Formula; Case; Functional; Remark; Result
amorphous HfO2 with 6.7 OH/nm²; "reaction Hf(NMe2)4 → HfC8H24N4(H)* (in which the surface's O-H bond parts, with what it took from the surface in brackets; Hf(NMe2)4 = tetrakis(dimethylamido)hafnium) at a full inhibitor layer of butyltrihydroxysilane (bound by Si(nBu)(OH)3 + OH* → SiC4H11O3* + H2O; 4.2 per nm²), less one molecule per cell,, 1.19 nm² cell"; rev-vdW-DF2//r2SCAN+rVV10; "not checked against measurements; from a constrained structure, not a true saddle; one patch of a glass that a learned potential made; the reference layer relaxed to a lower form"; "transition-state energy relative to the separated reactants -0.47 eV; energy barrier with respect to the adsorbed state 0.41 eV"
pristine Ru(0001); reaction Ir(MeCp)(chd) → Ir(chd)* + MeCp* (Ir(MeCp)(chd) = (1,3-cyclohexadiene)(methylcyclopentadienyl)iridium), 1.01 nm² cell; rev-vdW-DF2//r2SCAN+rVV10; "r2SCAN+rVV10 missed its lab check on barriers; a higher saddle may lie on the way; crowded by its periodic images"; transition-state energy relative to the separated reactants -2.98 eV
pristine W(110); "reaction Hf(NEtMe)4 → Hf(NEtMe)3* + NEtMe* (Hf(NEtMe)4 = tetrakis(ethylmethylamido)hafnium) at a full inhibitor layer of butanethiol (bound by BuSH → C4H9S* + ½ H2; 6.1 per nm²), 1.48 nm² cell"; optB88-vdW//r2SCAN+rVV10; "not checked against measurements; a surface atom is drawn up, over an unknown barrier; from a constrained structure, not a true saddle"; "transition-state energy relative to the separated reactants 9.70 eV; energy barrier with respect to the adsorbed state 10.51 eV; shift of the transition-state energy by the inhibitor, inhibited less uninhibited surface, each at its best site 12.38 eV"
bare Cu(110); "reaction MoCl5 → MoCl4* + Cl* at a full inhibitor layer of aniline (bound by aniline → C6H6N* + ½ H2; 3.7 per nm²), less one molecule per cell,, 1.08 nm² cell"; r2SCAN+rVV10; "not checked against measurements; other bonds change too; the inhibitors move aside, over an unknown barrier"; "transition-state energy relative to the separated reactants -3.71 eV; energy barrier with respect to the adsorbed state 0.17 eV; shift of the transition-state energy by the inhibitor, inhibited less uninhibited surface, each at its best site 1.21 eV; adsorbed-product state energy with respect to the isolated reactants -3.96 eV"